Within rev-vdW-DF2, the elementary step RhCl(CO)₂* + O* ⟶ RhCl(CO)* + CO₂* on O-precovered Rh(111) at 9.9 O per nm² (surface cell area 1.01 nm²) (remark: this method missed its lab check on clean surfaces' barriers; the layer rearranges into a higher form than its reference, and a lower one may exist; the search may have missed a lower arrangement of the layer; the barrier may be too low, as DFT didn't follow the whole path; DFT didn't follow the whole path) is found to have an energy barrier measured from the isolated adsorbed reactants of 1.10 eV.
Within r²SCAN+rVV10, Hf₀.₅Zr₀.₅O₂:Ga (Pca2₁, 12.5% cation-site substitution, 3.12% of O sites vacant for charge balance) ((111) film, in-plane biaxial strain +2%, a single quasi-random Hf₁₄Zr₁₄Ga₄O₆₂ configuration) (remark: the polar phase is strongly distorted) is found to have an effective coordination number (ECN) of O of 3.1 and an average bond length of O of 2.104 Å.